Simulation summary

We ran PBEsol ΔSCF on r²SCAN+rVV10 geometries on a surface Hf atom (bonded to 6 O and H; 1.9 Å below the adsorbate-free surface's top heavy atom) beside intact adsorbed B2H6 on hydroxylated (-111) surface of monoclinic HfO2 with 2.3 terminal and 2.3 bridging OH groups per nm² (at a coverage of 0.76/nm²) (remark: its lab check passed, but had no case like this; its calibration, in a metal, may not carry over; at best metastable, as a reacted form is lower; less sure for a transition metal in a compound) and found that its Hf 4f7/2 XPS peak position on a binding-energy scale zeroed at the adsorbate-free surface's vacuum level and calibrated with one measured line is 21.14 eV.